wurtzite GaN (P63mc), B on Ga's site next to P on N's site, charge +1, spin 1/2, about Cs symmetry, nucleus: Ga with 3 N at 1.92 to 1.93 Å and 1 P at 2.25 Å, 2.25 Å from the atom with the most spin, mean of 2 alike | r²SCAN on HSE06 geometries (remark: this charge is never the stable one; the isotropic part lacks core polarization; in a test radical the isotropic part was over 25% off the all-electron value) | Fermi contact term for ⁶⁹Ga -41.2 MHz | dipolar hyperfine coupling T(⁶⁹Ga) (A∥ = A_iso + 2T) 3.06 MHz